An In atom (bonded to 6 O; 2.80 Å from the defect) at interstitial H (charge -1; as a hydroxyl; nearest metals In at 2.6 Å, In at 2.7 Å, Ga at 2.7 Å, In at 2.8 Å and In at 3.0 Å) in a-In–Ga–Zn–O with cation ratio In:Ga:Zn = 2:1:2 was studied in DFT-r2SCAN (remark: not checked against measurements; a learned potential made the glass; it may ionize in a larger cell; metals trap two of the electrons, and in HSE06 such forms are almost never as stable as charge +1; includes a lasting rearrangement of the glass; without the cell's charged background, about 0.2 eV higher per unit of positive charge; with the core hole its sign may differ), where its In 1s BE shift (initial state only) vs. mean In BE of the defect-free film equals 0.14 eV and its initial-state indium 1s core-electron binding energy minus that of the same atom without the defect equals 0.15 eV.
Within DFT-r2SCAN, an In atom (bonded to 6 O; 3.95 Å from the defect) at an O vacancy holding one H (charge -1; as H on metal; the missing O was bonded to 1 In and 2 Ga; nearest metals Ga at 1.3 Å, Ga at 2.0 Å, In at 2.2 Å, Ga at 3.5 Å and Ga at 3.6 Å) in amorphous In-Ga oxide (In:Ga = 1:5) (remark: not checked against measurements; a learned potential made the glass; metals trap two of the electrons, and in HSE06 such forms are almost never as stable as charge +1; without the cell's charged background, about 0.2 eV higher per unit of positive charge; with the core hole its sign may differ) is found to have an In 1s BE shift (initial state only) vs. mean In BE of the defect-free film of -0.51 eV and an initial-state indium 1s core-electron binding energy minus that of the same atom without the defect of -0.07 eV.
An In atom (bonded to 4 O; 3.25 Å from the defect) at an O vacancy holding one H (charge -1; as H on metal; the missing O was bonded to 3 In and 1 Ga; nearest metals In at 1.9 Å, Ga at 2.1 Å, In at 2.1 Å, In at 2.6 Å and In at 3.3 Å) in amorphous indium gallium oxide with an atomic In:Ga ratio of 2:1 was studied in DFT-r2SCAN (remark: not checked against measurements; a learned potential made the glass; the structure isn't a minimum in HSE06; it may ionize in a larger cell; metals trap two of the electrons, and in HSE06 such forms are almost never as stable as charge +1; without the cell's charged background, about 0.2 eV higher per unit of positive charge; with the core hole its sign may differ), where its In 1s BE shift (initial state only) vs. mean In BE of the defect-free film equals 0.56 eV and its initial-state indium 1s core-electron binding energy minus that of the same atom without the defect equals 0.26 eV.
An In atom (with a share of the trapped electrons; neighbours O at 2.12, 2.15 and 2.20 Å; nearest metal Zn at 2.60 Å; 1.27 Å from the defect) at an O vacancy (charge 0; the missing O was bonded to 1 In and 2 Zn; nearest metals In at 1.3 Å, Zn at 1.7 Å, Zn at 2.7 Å, Zn at 2.8 Å and Zn at 3.2 Å) in a-In–Ga–Zn–O with cation ratio In:Ga:Zn = 5:1:6 was studied in DFT-r2SCAN (remark: not checked against measurements; a learned potential made the glass; includes a lasting rearrangement of the glass; with the core hole its sign may differ), where its In 1s BE shift (initial state only) vs. mean In BE of the defect-free film equals 0.38 eV and its initial-state indium 1s core-electron binding energy minus that of the same atom without the defect equals 0.48 eV.
An In atom (bonded to 5 O; 3.96 Å from the defect) at an O vacancy holding one H (charge -1; as H on metal; the missing O was bonded to 1 In and 2 Ga; nearest metals In at 1.8 Å, Ga at 1.8 Å, Ga at 2.4 Å, Ga at 3.2 Å and Ga at 3.3 Å) in a-In–Ga–Zn–O with cation ratio In:Ga:Zn = 1:4:1 was studied in DFT-r2SCAN (remark: not checked against measurements; a learned potential made the glass; metals trap two of the electrons, and in HSE06 such forms are almost never as stable as charge +1; without the cell's charged background, about 0.2 eV higher per unit of positive charge; with the core hole its sign may differ), where its In 1s BE shift (initial state only) vs. mean In BE of the defect-free film equals -0.29 eV and its initial-state indium 1s core-electron binding energy minus that of the same atom without the defect equals 0.07 eV.
An In atom (bonded to 6 O; 3.98 Å from the defect) at an O vacancy with one H 2.3 Å away (charge -1; as H on metal; the missing O was bonded to 1 In, 2 Ga and 1 Zn; the metals nearest to the vacant site are Ga at 1.6 Å, In at 1.7 Å, Ga at 2.5 Å, Zn at 2.6 Å and In at 3.7 Å) in a-In–Ga–Zn–O with cation ratio In:Ga:Zn = 1:2:1 was studied in DFT-r2SCAN (remark: not checked against measurements; a learned potential made the glass; metals trap two of the electrons, and in HSE06 such forms are almost never as stable as charge +1; without the cell's charged background, about 0.2 eV higher per unit of positive charge; with the core hole its sign may differ), where its In 1s BE shift (initial state only) vs. mean In BE of the defect-free film equals 0.09 eV and its initial-state indium 1s core-electron binding energy minus that of the same atom without the defect equals 0.15 eV.
An In atom (neighbours O at 2.10, 2.16, 2.19 and 2.20 Å; H at 1.80 Å; nearest metal Zn at 3.10 Å; 1.8 Å from the defect) at an O vacancy with one H 3.7 Å away (charge +1; as H on metal; the missing O was bonded to 3 In and 2 Zn; the metals nearest to the vacant site are Zn at 2.2 Å, In at 2.2 Å, In at 2.3 Å, In at 2.5 Å and Zn at 2.5 Å) in a-In–Ga–Zn–O with cation ratio In:Ga:Zn = 2:1:3 was studied in DFT-r2SCAN (remark: not checked against measurements; a learned potential made the glass; without the cell's charged background, about 0.2 eV higher per unit of positive charge; with the core hole its sign may differ), where its In 1s BE shift (initial state only) vs. mean In BE of the defect-free film equals 0.16 eV and its initial-state indium 1s core-electron binding energy minus that of the same atom without the defect equals 0.07 eV.
Within DFT-r2SCAN, an In atom (bonded to 5 O; 3.44 Å from the defect) at interstitial H (charge -1; as a hydroxyl; nearest metals Ga at 2.3 Å, Ga at 2.5 Å, In at 2.5 Å, In at 3.2 Å and In at 3.2 Å) in amorphous indium gallium oxide with an atomic In:Ga ratio of 1:1 (remark: not checked against measurements; a learned potential made the glass; metals trap two of the electrons, and in HSE06 such forms are almost never as stable as charge +1; includes a lasting rearrangement of the glass; without the cell's charged background, about 0.2 eV higher per unit of positive charge; with the core hole its sign may differ) is found to have an In 1s BE shift (initial state only) vs. mean In BE of the defect-free film of 0.26 eV and an initial-state indium 1s core-electron binding energy minus that of the same atom without the defect of -0.04 eV.
An In atom (neighbours O at 2.10, 2.12, 2.16, 2.17, 2.18 and 2.37 Å; nearest metal Zn at 3.14 Å) in amorphous indium zinc oxide with an atomic In:Zn ratio of 5:1 (quenched structure 6, no defects) was studied in DFT-r2SCAN (remark: not checked against measurements; a learned potential made the glass), where its In 1s BE shift (initial state only) vs. mean In BE of the defect-free film equals -0.37 eV.
An In atom (bonded to 5 O and 1 H; to 5 O without the defect; 1.89 Å from the defect) at an O vacancy with one H 3.2 Å away (charge -1; as H on metal; the missing O was bonded to 4 In; the metals nearest to the vacant site are In at 1.8 Å, In at 1.8 Å, In at 2.4 Å, In at 3.8 Å and In at 3.8 Å) in amorphous indium gallium oxide with an atomic In:Ga ratio of 3:1 was studied in DFT-r2SCAN (remark: not checked against measurements; a learned potential made the glass; metals trap two of the electrons, and in HSE06 such forms are almost never as stable as charge +1; without the cell's charged background, about 0.2 eV higher per unit of positive charge; with the core hole its sign may differ), where its In 1s BE shift (initial state only) vs. mean In BE of the defect-free film equals 0.08 eV and its initial-state indium 1s core-electron binding energy minus that of the same atom without the defect equals 0.03 eV.
Within DFT-r2SCAN, an In atom (with a share of the trapped electrons; neighbours O at 2.11, 2.19 and 2.19 Å; nearest metal Zn at 2.60 Å; 2.87 Å from the defect) at interstitial H (charge -1; as a hydroxyl; nearest metals Ga at 2.5 Å, Zn at 2.7 Å, Ga at 2.8 Å, Zn at 2.9 Å and In at 2.9 Å) in amorphous In-Ga-Zn oxide (In:Ga:Zn = 1:3:6) (remark: not checked against measurements; a learned potential made the glass; metals trap two of the electrons, and in HSE06 such forms are almost never as stable as charge +1; includes a lasting rearrangement of the glass; without the cell's charged background, about 0.2 eV higher per unit of positive charge; with the core hole its sign may differ) is found to have an In 1s BE shift (initial state only) vs. mean In BE of the defect-free film of -0.01 eV and an initial-state indium 1s core-electron binding energy minus that of the same atom without the defect of 0.43 eV.
An In atom (bonded to 6 O; 3.40 Å from the defect) at interstitial H (charge -1; as a hydroxyl; nearest metals Zn at 2.3 Å, In at 2.6 Å, In at 2.6 Å, Zn at 2.9 Å and In at 3.0 Å) in a-In–Ga–Zn–O with cation ratio In:Ga:Zn = 4:1:1 was studied in DFT-r2SCAN (remark: not checked against measurements; a learned potential made the glass; it may ionize in a larger cell; metals trap two of the electrons, and in HSE06 such forms are almost never as stable as charge +1; without the cell's charged background, about 0.2 eV higher per unit of positive charge; with the core hole its sign may differ), where its In 1s BE shift (initial state only) vs. mean In BE of the defect-free film equals 0.57 eV and its initial-state indium 1s core-electron binding energy minus that of the same atom without the defect equals 0.01 eV.
An In atom (bonded to 5 O; to 6 O without the defect; 2.45 Å from the defect) at an O vacancy holding one H (charge -1; as H on metal; the missing O was bonded to 1 In, 1 Ga and 2 Zn; nearest metals Zn at 1.8 Å, Zn at 1.9 Å, Ga at 2.1 Å, In at 2.4 Å and In at 3.4 Å) in a-In–Ga–Zn–O with cation ratio In:Ga:Zn = 2:3:1 was studied in DFT-r2SCAN (remark: not checked against measurements; a learned potential made the glass; metals trap two of the electrons, and in HSE06 such forms are almost never as stable as charge +1; without the cell's charged background, about 0.2 eV higher per unit of positive charge; with the core hole its sign may differ), where its In 1s BE shift (initial state only) vs. mean In BE of the defect-free film equals 0.18 eV and its initial-state indium 1s core-electron binding energy minus that of the same atom without the defect equals -0.29 eV.
An In atom (bonded to 6 O; 2.93 Å from the defect) at interstitial H (charge +1; as a hydroxyl; nearest metals Ga at 2.3 Å, In at 2.7 Å, In at 2.7 Å, In at 2.9 Å and In at 2.9 Å) in a-In–Ga–Zn–O with cation ratio In:Ga:Zn = 3:1:2 was studied in DFT-r2SCAN (remark: not checked against measurements; a learned potential made the glass; includes a lasting rearrangement of the glass; without the cell's charged background, about 0.2 eV higher per unit of positive charge; with the core hole its sign may differ), where its In 1s BE shift (initial state only) vs. mean In BE of the defect-free film equals 0.04 eV and its initial-state indium 1s core-electron binding energy minus that of the same atom without the defect equals 0.33 eV.
An In atom (neighbours O at 2.07, 2.19, 2.22, 2.27 and 2.35 Å; H at 1.83 Å; nearest metal In at 3.12 Å; 1.83 Å from the defect) at interstitial H (charge -1; as H on metal; nearest metals In at 1.8 Å, In at 2.1 Å, In at 2.4 Å, Zn at 3.0 Å and Zn at 3.1 Å) in amorphous In-Zn oxide (In:Zn = 2:1) was studied in DFT-r2SCAN (remark: not checked against measurements; a learned potential made the glass; usually not the lowest form at this charge; without the cell's charged background, about 0.2 eV higher per unit of positive charge; with the core hole its sign may differ), where its In 1s BE shift (initial state only) vs. mean In BE of the defect-free film equals -0.20 eV and its initial-state indium 1s core-electron binding energy minus that of the same atom without the defect equals -0.15 eV.
Within DFT-r2SCAN, an In atom (bonded to 5 O; 3.04 Å from the defect) at interstitial H (charge +1; as a hydroxyl; nearest metals In at 2.6 Å, Ga at 2.7 Å, In at 2.7 Å, In at 2.8 Å and In at 2.8 Å) in a-In–Ga–Zn–O with cation ratio In:Ga:Zn = 3:1:1 (remark: not checked against measurements; a learned potential made the glass; without the cell's charged background, about 0.2 eV higher per unit of positive charge; with the core hole its sign may differ) is found to have an In 1s BE shift (initial state only) vs. mean In BE of the defect-free film of 0.13 eV and an initial-state indium 1s core-electron binding energy minus that of the same atom without the defect of 0.20 eV.